First-principles data

| formula | symmetry | case | functional | remark | result |
|---|---|---|---|---|---|
| Ti(N(CH3)2)4(gas) + 6 SiH2I2(gas) → TiSi2(solid) + 4 SiHI3(gas) + 4 CH3NCH2(gas) + 6 H2(gas) | - | - | ωB97M-V with measured sublimation enthalpies and rev-vdW-DF2's formation energy of the solid | this method missed its lab check | enthalpy change of the reaction at 298 K 3.40 eV |
| bixbyite indium sesquioxide | Ia-3, No. 206 | Mo–Ga defect pair (Mo_In–Ga_In), charge +1, spin 1, on the In site with 6 O at a mean 2.18 Å and the In site with 6 O at a mean 2.19 Å, about C1 symmetry, nucleus: In with 6 O at 2.13 to 2.27 Å, 3.33 Å from the atom with the most spin | DFT-HSE06 | the isotropic part lacks core polarization | ¹¹⁵In hyperfine A-tensor eigenvalue with the smallest absolute value 85.8 MHz; ¹¹⁵In A-tensor principal component (middle in magnitude) 86.0 MHz; largest-magnitude principal value of the ¹¹⁵In hyperfine tensor 89.7 MHz |